Simulation summary

DFT-LDA predicts that HfNa2Rb2Te4 [C222] has an atomic volume of 38.0 A^3/atom.

DFT (PBEsol) gives MgSr2Ba [P4/mmm] a lowest zone-center optical phonon frequency (negative if imaginary) of 46.69 cm-1, a phonon-limited basal-plane resistivity at room temperature of 53.48 micro-ohm cm, a c-axis resistivity due to electron-phonon scattering at room temperature of 74.81 micro-ohm cm, a dimensionless electron–phonon coupling λ_el-ph of 0.399 and a conduction-electron mean free path at room temperature of 4.708 nm.

r2SCAN meta-GGA gives BaInBi [P3m1] an atomic volume of 38.0 A^3/atom.

DFT (PBEsol) predicts that BaSr3S4 [P4/mmm] has a heat of formation of -2.16 eV atom⁻¹.

HSE06 hybrid DFT gives NaCsTe [P-6m2] a calculated energy band gap of 2.44 eV.

LAK predicts that Al2InBAs4 [Amm2] has a calculated minimum direct band gap of 0.493 eV.

r²SCAN+D3(BJ) gives ZnBeSe2 [R-3m] a mean density of states in a window of roughly ±0.2 eV centred on E_F of 0.134 states/eV per atom.

AM05 predicts that NiBaSi [P4/nmm] has a calculated energy band gap of 0.00 eV.

PBEsol+DMFT gives Nb2C [P-3m1] a largest screened d-shell local moment in the paramagnetic phase of 0.032 μ_B, a maximum instantaneous local moment of a d shell of 1.683 μ_B and an effective mass enhancement of 1.078.

r2SCAN meta-GGA predicts that AlAgAuY [F-43m] has a ρ_calc of 8.943 g/cc, an average nearest-neighbor distance of 2.938 angstrom, a lattice parameter a of 6.786 angstrom and an avg. NN distance at the Al site (8 neighbors) of 2.938 angstrom.

HSE06 hybrid DFT predicts that PtAu3 [I4/mmm] has an atomic volume of 16.9 A^3/atom.

r²SCANh gives YCdRbF6 [P312] a calculated energy band gap of 6.86 eV.